Computed values

Q: What does r2SCAN ΔSCF on r2SCAN+rVV10 geometries give for a C atom (in C6H19HfN4; bonded to 3 H and N; one of 2 alike) of the adsorbed product of the step O-Hf(NEtMe)3* + N2H4 → O-Hf(NEtMe)2(NHNH2)* + HNEtMe (earlier: Hf(NEtMe)4 binds at O-H and loses NEtMe as HNEtMe) on α-cristobalite SiO2(101) with 4.9 Q³ silanols/nm² (surface coverage 0.61 nm⁻²) (remark: not checked against measurements; the product may have lower forms)?
A: The core-level C 1s binding-energy shift (relative to C bonded to 3 H and N in gaseous Hf(NEtMe)4, a mean over 4 such atoms) is 0.09 eV, the initial-state part of the C 1s shift (relative to C bonded to 3 H and N in gaseous Hf(NEtMe)4, a mean over 4 such atoms) is 0.48 eV and the final-state (screening) part of the C 1s shift (relative to C bonded to 3 H and N in gaseous Hf(NEtMe)4, a mean over 4 such atoms) is -0.39 eV.

Q: What does HSE06 ΔSCF on r2SCAN+rVV10 geometries give for a C atom (in C4F5; bonded to 2 C and F) of reacted hexafluorobutadiene (split into C4F5 (on O) and F (on Hf)) on amine-functionalized monoclinic HfO2(001) bearing 3.8 bridging NH2 and 3.8 bridging OH groups per square nanometer (surface coverage 0.95 nm⁻²) (remark: not checked against measurements; the surface is metastable, as it has a lower form; other products may be lower)?
A: The core-level C 1s binding-energy shift (relative to C bonded to 2 C and F in gaseous C4F6) is -2.30 eV.